DFT results

Q: What does HSE give for C-site Si (SiC) in CN2Ta3 (P-6m2, no. 187) (site fraction 1/8)?
A: The substitutional energy is 3.85 eV.

Q: What does r2SCAN+rVV10 give for Ti substituting for V (site 2 of 2) in V3Mo8 (C2/m) (1 in 9)?
A: The N(E) within ~0.4 eV of EF is 0.548 states/eV per atom.

Task: estimate the r²SCAN result for Ni-site Zn (ZnNi) (site 1 of 3) in Co4Fe3Ni5 (P2/m, no. 10) (site fraction 1/10).
Answer: N(E) within ~0.4 eV of EF 0.626 states/eV per atom, spin polarization near the Fermi level -55.84 %, net spin magnetic moment per cell 37.14 Bohr magnetons and largest local spin magnetic moment μ_spin 3.058 Bohr magnetons

Task: estimate the r²SCAN result for MnFeB2 (Amm2).
Answer: cell volume per atom 8.3 Å³/atom

Task: estimate the r2SCAN+SOC result for BRh6Sn4 (P63/mmc, no. 194).
Answer: N(E) within ~0.4 eV of EF 0.258 states/eV per atom

Q: What does HSE give for Cu2Pd3W (P4/mmm, no. 123)?
A: The N(E) within ~0.4 eV of EF is 0.421 states/eV per atom.

Q: What does GGA-PBEsol give for a neutral Sb-on-S antisite (site 3 of 4) in a sheet of Sb6S4Se2Te3 (30-atom cell)?
A: The distance between the outermost atomic planes is 7.190 Å, the mean radial shift ⟨Δr⟩ of the defect's first neighbours (negative if inward) is -0.044 Å and the maximum displacement of a host atom from its unrelaxed position is 0.120 Å.

Task: estimate the GGA-PBEsol result for the beta-HNSr (010) surface (3.9 Å thick film).
Answer: vertical distance between the film's topmost and bottommost nuclei 3.283 Å and minimum nearest-neighbour distance 1.039 Å

Q: What does r2SCAN+rVV10 give for the calcium carbonate (001) surface (P-1, no. 2) (12.5 Å thick film)?
A: The E_vac − E_CBM is 1.03 eV.

Q: What does PET-OMat-S (machine-learned potential) give for the CuMg4Pt (100) surface (I422, no. 97) (6.4 Å thick film)?
A: The specific surface energy is 1.05 J m-2.

Task: estimate the r²SCAN result for the CdSnTe4Zn2 (100) surface (C2/m, no. 12) (20.5 Å thick film).
Answer: specific surface energy 0.22 J m-2

Q: What does PBEsol+SOC give for the Al3Fe2Mn (101) surface (P4/mmm, no. 123) (5.4 Å thick film)?
A: The workfunction is 4.27 eV.